{"compound": "Heusler FeCo₂In", "method": "PBEsol", "calculated band gap [eV]": 0.00}
{"compound": "Cs₂LaYO₄", "space_group": "P2/m", "method": "SCAN+rVV10", "onset of strong absorption (10 per μm) [eV]": 5.094, "reflectance at 589 nm [%]": 11.58, "refractive index at 589 nm": 2.032, "extinction coefficient at 589 nm": 0.000, "refractive index at 193 nm": 2.502, "extinction coefficient at 193 nm": 0.749}